{"compound": "freestanding rutile-type TiO2 (P42/mnm) nanosheet with (001) faces and a thickness of 10 cation layers", "system": "2×2 cell, 2 × (O → 2 Cl) on each face, 84 Å² cell", "method": "one-shot HSE06 on r2SCAN+rVV10 orbitals and geometries", "remark": "not checked against measurements; these methods wrongly put other TiO2 phases below rutile", "relative energy with respect to bulk rutile (P42/mnm) and isolated HCl and H2O molecules at 0 K [meV per cation]": 182.5}